* lattice diffusion of Ga in fcc Cu: RPBE (remark: the same calculation in r2SCAN missed its lab check) migration barrier of the pair of substitutional Ga and a vacancy on Cu sites 0.71 eV